Q: What does hybrid DFT (HSE06) give for HfSiC2 in R3m?
A: The calculated largest eigenvalue gap in the neighborhood of the Fermi level is 2.041 eV and the calculated electronic gap between occupied and empty levels is 2.041 eV.

Q: What does hybrid DFT (HSE06) give for InAl3O6 in R3?
A: The calculated largest eigenvalue gap in the neighborhood of the Fermi level is 5.489 eV and the calculated electronic gap between occupied and empty levels is 5.489 eV.

Q: What does optB88-vdW give for InGaO3 in R3c?
A: The calculated largest eigenvalue gap in the neighborhood of the Fermi level is 1.955 eV and the calculated electronic gap between occupied and empty levels is 1.955 eV.
When InGaO3 (β-Ga2O3 type, C2/m) is measured, the band gap is 3.3 eV (approximate).

Q: What does DFT-PBEsol give for neutral F_i in aluminum sulfide (Al2S3) in R-3c (30-atom simulation cell)?
A: The calculated largest eigenvalue gap in the neighborhood of the Fermi level is 2.006 eV and the calculated electronic gap between occupied and empty levels is 0.000 eV.
As measured, undoped Al2S3 (P61) has a band gap of 4.1 eV.

Task: estimate the DFT (LDA) result for InGaAsBi in R3m.
Answer: calculated largest eigenvalue gap in the neighborhood of the Fermi level 0.219 eV and calculated electronic gap between occupied and empty levels 0.030 eV

Task: estimate the rVV10 result for neutral V_As in AsSbSe3 in Pnma (40-atom simulation cell) (remark: doubtful: the moment doesn't fit the electron count, so bands are partly filled on this k-mesh).
Answer: calculated largest eigenvalue gap in the neighborhood of the Fermi level 0.218 eV and calculated electronic gap between occupied and empty levels 0.000 eV

Task: estimate the hybrid DFT (HSE06) result for Ga substituting for Ge (4-fold site) in SnGe5N8 in R-3m (20% Ga).
Answer: calculated largest eigenvalue gap in the neighborhood of the Fermi level 1.746 eV, calculated electronic gap between occupied and empty levels 0.000 eV, net magnetic moment of the simulation cell (spin only) 1 μB and largest local spin magnetic moment μ_spin 0.157 μB

Q: What does HSE06@PBE give for neutral Zn_i in ordered Mg0.5Zn0.5Se in P3m1 (36-atom simulation cell)?
A: The calculated largest eigenvalue gap in the neighborhood of the Fermi level is 0.842 eV.

Q: What does TPSS give for palladium diphosphide (PdP2) in C2/c?
A: The calculated largest eigenvalue gap in the neighborhood of the Fermi level is 0.295 eV and the calculated electronic gap between occupied and empty levels is 0.295 eV.
Experiment gives it a band gap of 0.65 eV.

Q: What does HSEsol give for NaLiTaNbO6 in R3?
A: The calculated largest eigenvalue gap in the neighborhood of the Fermi level is 4.662 eV and the calculated electronic gap between occupied and empty levels is 4.662 eV.

Q: What does DFT-PBEsol give for Ga substituting for Al (site 2 of 2) in InAlAs2 in R3m (1 in 8)?
A: The calculated largest eigenvalue gap in the neighborhood of the Fermi level is 0.303 eV and the calculated electronic gap between occupied and empty levels is 0.303 eV.

Task: estimate the PBE0@PBE result for Na_K in potassium yttrium tetrafluoride (KYF4) in R-3m (1 in every 4 substituted).
Answer: calculated largest eigenvalue gap in the neighborhood of the Fermi level 9.924 eV and calculated electronic gap between occupied and empty levels 9.924 eV

Q: What does hybrid DFT (HSE06) give for gallium phosphide (GaP) in R-3m?
A: The calculated largest eigenvalue gap in the neighborhood of the Fermi level is 1.464 eV and the calculated electronic gap between occupied and empty levels is 1.464 eV.
Experiment gives GaP (F-43m) a band gap of 2.3 eV (p-type).

Q: What does r2SCAN+rVV10 give for Hg_Cd (next to 1 Se and 3 Te) in ordered CdSe0.5Te0.5 in R3m (1 in every 14 substituted)?
A: The calculated largest eigenvalue gap in the neighborhood of the Fermi level is 0.506 eV and the calculated electronic gap between occupied and empty levels is 0.506 eV.

Q: What does PBEsol0 give for neutral V_Al (site 3 of 6) in indium aluminum phosphide (InAl6P7) in Cm (42-atom simulation cell) (remark: doubtful: the moment doesn't fit the electron count, so bands are partly filled on this k-mesh)?
A: The calculated largest eigenvalue gap in the neighborhood of the Fermi level is 0.849 eV, the calculated electronic gap between occupied and empty levels is 0.000 eV, the net magnetic moment of the simulation cell (spin only) is 2 μB and the largest local spin magnetic moment μ_spin is 0.292 μB.

Task: estimate the PW91 result for As_C (site 1 of 3) in 6H-silicon carbide (1 in every 24 substituted).
Answer: calculated largest eigenvalue gap in the neighborhood of the Fermi level 0.587 eV and calculated electronic gap between occupied and empty levels 0.000 eV
Experiment gives undoped SiC (6H, P63mc) a band gap of 3.0 eV (300 K).